* Ag2SO3 (P21/c), (001) surface, 4.7 Å film: WC electron affinity 3.23 eV
* ScGe (scandium monogermanide), thin (001)-oriented layer, about 10 Å thick: r²SCAN work function 2.79 eV
* Sc2SiSe (R-3m, rhombohedral): r²SCAN volume 20.6 Å³/atom
* HgZn2Te3 (010) surface (Imm2, orthorhombic), 13.2 Å film: GGA-PBEsol ionization energy 4.95 eV
* Y8In3GaO2 (Pm, monoclinic): SevenNet-l3i5 (machine-learned potential) volume 26.4 Å³/atom
* LiZrSe2 (P-3m1, trigonal): PET-OMAD-S (machine-learned potential) formation energy -1.41 eV/atom
* BaSrPBr (R3m, rhombohedral): PET-OMat-S+D3(BJ) (machine-learned potential) lowest optical phonon at the zone centre (negative if imaginary) 68.17 cm⁻¹
* Mg2YPt9 (P4/mmm, tetragonal), Cd(Mg), 1 in 4: HSE (remark: doubtful: it includes the strain energy of another functional's geometry) substitution energy 1.62 eV
* RuTlF6 (11-20) surface (R-3m, rhombohedral), 7.7 Å film: HSE computed band gap 3.33 eV
* Al2Se5 (C2/m, monoclinic), freestanding sheet, 4 layers: HSE06+D3 computed smallest direct gap 2.409 eV
* Ta4CN (C2/m), (010) surface, 4.6 Å film: r2SCAN+D3(BJ) work function 3.61 eV
* MgAg2GeS4 (I-4, tetragonal): vdW-DF3-opt2 mean electron effective mass 0.18 m_e
* Cu2ZrF8 (I422), (101) surface, 9.4 Å film: r²SCAN net magnetic moment 0.18 μB/atom
* LaSnSe (I4/mmm, tetragonal), Se(i)×, 30-atom cell: r²SCAN density of states within about 0.4 eV of the Fermi level 0.250 states/eV per atom
* RhSi3As2 (P1, triclinic), Ir(Rh) (site 1 of 2), 1 in 6: r²SCAN computed widest gap near the Fermi level 0.633 eV, computed gap between filled and empty levels 0.633 eV
* NaAg3S2 (Fd-3m), Au substituting for Ag, 1 in 12: HSE substitution energy 0.11 eV
* Pt2Sn5, thin (10-11)-oriented layer, about 8 Å thick, with Ga for the outermost Sn: GGA-PBEsol mean distance to the nearest neighbour 2.717 Å, height between the outermost atoms 5.899 Å, distance from a replaced site to the nearest atom of the rest of the film 2.618 Å
* Pd12Sn3Bi (P4/mmm, tetragonal), V(Pd)× (site 1 of 5), 32-atom cell, from the pure elements: MACE-MPA-0 (machine-learned potential) formation energy 1.28 eV
* In3Ga3AlSb7 (Cm, monoclinic), In(Ga)× (site 2 of 3), 42-atom cell, from the pure elements: GGA-PBEsol formation energy 0.05 eV
* La2RhAl4Ge2 (100) surface (I4/mmm, tetragonal), 4.3 Å film: r²SCAN work function 3.60 eV
* Zr2AuZn (P4/mmm, tetragonal), V(Zn)×, 32-atom cell, from the pure elements: HSE (remark: doubtful: it includes the strain energy of another functional's geometry) formation energy 2.10 eV
* YNi3Cu2 (P6/mmm), Co substituting for Cu, 1 in 12: GGA-PBEsol substitution energy 0.32 eV
* V2Fe (10-10) surface (P-3m1, trigonal), 14.0 Å film: BEEF-vdW (remark: doubtful: it includes the strain energy of another functional's geometry) surface energy 3.09 J/m2
* In5GaP2As4 (P3m1, trigonal), In(P)× (next to 4 In), 36-atom cell, from the pure elements: AM05 (remark: doubtful: it includes the strain energy of another functional's geometry) formation energy 2.26 eV